Simulation summary

Crystal  Symmetry  Functional  Result
TaNbSi2N6  Pbcn  r2SCAN meta-GGA  net spin moment 0.00 μ_B/atom
NiAl$_{3}$O$_{5}$  #10  r2SCAN+U  highest magnetic moment on any atom 1.04 Bohr magnetons; magnetisation μ$_{0M}$ 0.00 T; min(E$_{non}$-FM) − E$_{FM}$ -7 meV per magnetic atom